First-principles data

formula  space group  case  functional  remark  result
cubic Cu$_{7}$Ag  Fm-3m  -  HSE12s  -  volume per atom 12.9 Å^3/atom
tetragonal Rh$_{10}$NiPt  I4/mmm  -  vdW-DF2  -  D(E) averaged from about 0.4 eV below to about 0.4 eV above E$_{F}$ 1.766 states/eV per atom; near-E$_{F}$ spin polarization -2.53 %; largest on-site spin moment 0.592 μ_B; E$_{mix}$ (ref. Rh$_{5}$Pt and Rh$_{5}$Ni, both P4/mmm) -4.321 meV/atom
trigonal RbAgTiF$_{6}$  P312  -  PBEsol  -  theoretical lowest direct bandgap 2.627 eV
rhombohedral Pb$_{3}$Sn$_{2}$Se$_{4}$Te  R3m  applied [0001]–[1-100] shear of +2.25%  r2SCAN  -  wavenumber of the lowest-lying optical phonon at the Brillouin zone centre (negative if imaginary) 25.75 cm⁻¹
triclinic GaZn$_{2}$SbSO$_{5}$  P1  -  r2SCAN  -  average electron effective mass 0.20 m_e
hexagonal YPd$_{2}$Al  P6$_{3}$/mmc  applied [11-20]–[1-100] shear of +1.12%  PET-OMAD-S (machine-learned potential)  without LO-TO splitting  highest Γ-point phonon frequency 294 cm⁻¹
monoclinic Ra$_{3}$Sr$_{3}$S$_{5}$O  Cm  -  r2SCAN  -  ρ$_{calc}$ 5.198 g cm⁻³; ⟨d$_{NN}$⟩ 2.929 angstrom; unit-cell edge length a 7.570 angstrom; unit cell dimension b 13.14 angstrom; c 7.609 angstrom; β (conventional cell) 109.4 deg
tetragonal TiGe  P4/mmm  -  OFR2  -  D(E) averaged from about 0.2 eV below to about 0.2 eV above E$_{F}$ 0.726 states/eV per atom
rhombohedral Sr$_{2}$NiCu  R3m  -  MACE-MPA-0 (machine-learned potential)  without LO-TO splitting  highest Γ-point phonon frequency 183 cm⁻¹
MnFe2Ge3  Cmmm  -  vdW-DF-cx  -  D(E) averaged from about 0.2 eV below to about 0.2 eV above E$_{F}$ 0.682 states/eV per atom; near-E$_{F}$ spin polarization -48.32 %; largest on-site spin moment 2.026 μ_B
tetragonal Sr$_{3}$BN$_{3}$  P4/mmm  -  PBEsol  -  theoretical energy band gap 0.49 eV
Cu3AsSe2S2  Cmm2  -  HSE12  -  theoretical energy band gap 0.00 eV
monoclinic SrH$_{4}$O$_{2}$BrCl  Cm  -  HSEsol  -  G$_{H}$ 3.09 GPa; VRH Young's modulus 8.44 GPa; highest zone-center phonon frequency of the computed cell 3640 cm⁻¹; Poisson's ratio from the Hill-averaged bulk and shear moduli 0.365; polycrystalline longitudinal sound velocity 2.489 km/s; polycrystalline transverse sound velocity 1.148 km/s
trigonal RbKZn$_{2}$P$_{2}$  P-3m1  -  PET-OMat-S (machine-learned potential)  without LO-TO splitting  highest Γ-point phonon frequency 301 cm⁻¹
BeHg6Se5Te2  R3m  -  HSE06  -  enthalpy of formation -0.32 eV per atom
trigonal ScPd$_{2}$CuGa$_{2}$  P-3m1  -  PET-OMat-S (machine-learned potential)  -  incompressibility 112 GPa